Calculated properties

According to r²SCAN, an O vacancy holding one H (charge 0; as H on metal; the missing O was bonded to 1 In, 1 Ga and 2 Zn; nearest metals Ga at 1.6 Å, Zn at 1.9 Å, In at 2.6 Å, Zn at 2.6 Å and Zn at 3.6 Å) in In-Ga-Zn oxide (amorphous, 1:3:2 metal atomic ratio) (remark: not checked against measurements; a learned potential made the glass; it may ionize in a larger cell; this form is never the stable one in HSE06) has an RMS field spread σB of the whole In, Ga and H EPR hyperfine pattern about its center of gravity of 196.7 mT, a second-moment width √M2 of the full In, Ga and H ESR hyperfine envelope omitting the nucleus with the largest share of M2 of 7.0 mT and a fractional spin participation ratio in a supercell of approximately 170 atoms of 0.044.

According to rev-vdW-DF2, the reaction CH* → C* + H* on Si-terminated C54-TiSi2(111) (remark: this method missed its lab check) has an activation energy (Ea) relative to the adsorbed reactant state of 1.12 eV.

At the transition-state theory on optB88-vdW//r2SCAN+rVV10 level, MoF6 adsorbed on a full inhibitor layer of butanethiol (bound by BuSH → C4H9* + S* + ½ H2; 2.7 per nm²) on bare W(110) (1.48 nm² cell) (remark: not checked against measurements; the inhibitors move aside, over an unknown barrier; with estimated vibrations) shows an Arrhenius activation energy for molecular desorption (400 °C) of 1.96 eV, a log10(k_des/s⁻¹) for molecular desorption at 250 °C of -2.4, a log10(k_des/s⁻¹) for molecular desorption at 400 °C of 1.9 and a log10(k_des/s⁻¹) for molecular desorption at 550 °C of 4.5.

At the B2GP-PLYP-D3(BJ)//ωB97X-D3(BJ) level, the gas-phase dissociative electron attachment e⁻ + Ga(iPr)3 → Ga(iPr)2 + iPr⁻ (remark: not checked against measurements) shows a 0 K thermochemical threshold energy of 3.10 eV.

At the r2SCAN+rVV10 level, TiF4 adsorbed on bare Mo(110) (coverage 0.89 per nm², intact) (remark: this method missed its lab check) shows an adsorbate binding energy Eb (more negative = stronger binding) of -2.10 eV.

According to PBEsol, one Mo adatom on the Ir(111) surface biaxially compressed by 3% (remark: the same calculation in r2SCAN+rVV10 missed its lab check on metal adatoms) has a ΔE_ads from the free atom (negative = exothermic) of -5.361 eV.

According to transition-state theory on rev-vdW-DF2//r2SCAN+rVV10 (no better than guessing on published processes), the initial uptake of bis(cyclopentadienyl)dihydridomolybdenum after the inhibitor aniline (100 Pa; a full layer wherever it stays) on pristine Mo(110) compared with an amorphous Si₃N₄ surface carrying 4.3 NH₂ and 4.3 NH groups per nm² (precursor at 10 Pa) (remark: this method missed its lab check on sticking probabilities; first steps on ideal surfaces, not a film's selectivity; one patch of a glass that a learned potential made; the slab has a lower form; this approach missed its lab check on selectivity; uptake on Mo(110) is rough) has a log10(R_Mo(110)/R_Si₃N₄) for uptake at 150 °C of -1.5, a log10(R_Mo(110)/R_Si₃N₄) for uptake at 250 °C of -1.2 and a log10(R_Mo(110)/R_Si₃N₄) for uptake at 350 °C of -0.9.

At the HSE06 level, B in an interstitial position in diamond (carbon) (remark: a lower state may be missing; this method missed its lab check) shows a highest thermodynamically stable charge state of 1 e.

At the r2SCAN+rVV10 level, initially clean m-HfO₂(-111) with an adsorbed HF density of 5.3 × 10¹⁴ cm⁻² (1.31 nm² cell) (remark: a rebuilt layer, which a real surface needn't reach) shows a mean atoms-in-molecules (AIM) charge by Bader partitioning for added F with Hf coordination number 1 of -0.76 e and a mean F-Hf bond length for added F bonded to 1 Hf of 1.992 angstrom.

According to r²SCAN, NiSi (nickel monosilicide) [Pnma] (MnP-type structure, axes b < a < c, in biaxial tension in (100), equal strains in the plane, free along its normal) has a biaxial modulus in the linear elastic regime of 301 GPa.

At the LAK on r2SCAN geometries level, an O atom (bonded to 3 In; 3.46 Å from the defect) at an O vacancy (charge 0; the missing O was bonded to 4 In; nearest metals In at 1.9 Å, In at 2.1 Å, In at 2.3 Å, In at 2.3 Å and In at 3.4 Å) in In-Ga-Zn oxide (amorphous, 10:1:1 metal atomic ratio) (remark: such values missed their lab check; a learned potential made the glass) shows a C_Q(¹⁷O) of 4.10 MHz.

According to r2SCAN+rVV10, cation-anion co-doped ZrO₂ (Ta on 3.12% of metal sites, N on 1.56% of anion sites) in the antipolar orthorhombic Pbca phase (stress-free, one quasi-random Zr31TaO63N cell) has a mean Bader net atomic charge on tantalum of 2.96 e, a mean Bader net atomic charge on zirconium of 2.69 e, a mean Bader net atomic charge on nitrogen of -1.63 e and a mean Bader net atomic charge on oxygen of -1.34 e.